DFT results

At the r²SCAN level, Sr5Pa5O18 (P-1, No. 2) shows a first-neighbor distance r(Pa–O) of 2.04 Å and a first-neighbor distance r(Sr–O) of 2.44 Å.
At the r2SCAN+rVV10 level, SrAg2PuCl8 (P-1, No. 2) shows a first-neighbor distance r(Pu–Cl) of 2.62 Å, a first-neighbor distance r(Ag–Cl) of 2.64 Å and a first-neighbor distance r(Sr–Cl) of 2.78 Å.
At the r²SCAN level, ScCrMn (Amm2, No. 38) shows a nearest-neighbour Cr–Cr distance of 2.49 Å, a nearest-neighbour Mn–Mn distance of 2.55 Å, a first-neighbor distance r(Cr–Mn) of 2.62 Å, a first-neighbor distance r(Sc–Cr) of 3.01 Å and a first-neighbor distance r(Sc–Mn) of 3.06 Å.
At the r²SCAN level, KNaTeO3 (P-3, No. 147) shows a first-neighbor distance r(Te–O) of 1.86 Å, a first-neighbor distance r(Na–O) of 2.37 Å and a first-neighbor distance r(K–O) of 2.68 Å.
At the r²SCAN level, TlBaIO6 (P-31c, No. 163) shows a first-neighbor distance r(I–O) of 1.89 Å, a first-neighbor distance r(Tl–O) of 2.26 Å and a first-neighbor distance r(Ba–O) of 2.71 Å.
At the r2SCAN+U level, Bi2FeTiO6 (P21/c) shows a first-neighbor distance r(Ti–O) of 1.98 Å, a first-neighbor distance r(Fe–O) of 2.06 Å and a first-neighbor distance r(Bi–O) of 2.26 Å.
According to r2SCAN+rVV10, AlCrSe3 (P21/m) has a first-neighbor distance r(Al–Se) of 2.33 Å and a first-neighbor distance r(Cr–Se) of 2.53 Å.
According to r2SCAN+U+rVV10, TlMo2O2Cl7 (P-1, No. 2) has a first-neighbor distance r(Mo–O) of 1.64 Å, a first-neighbor distance r(Mo–Cl) of 2.32 Å and a first-neighbor distance r(Tl–Cl) of 3.20 Å.